Computed values

compound, case, method, remark, "excess energy per surface area (mean of both faces, relative to the equally strained crystal) [J/m²]", energy relative to the bulk monoclinic (P21/c) phase without strain [meV per cation]
freestanding polar orthorhombic (Pmn2_1) HfO2 (011) slab with 5 cation layers, "planes indexed in a 3.4 × 5.1 × 3.8 Å lattice, strained by +1.5% along both in-plane axes, bare surfaces", r2SCAN+rVV10, not checked against measurements; includes the effect of the field from its faces' net charge, 1.576, 565.4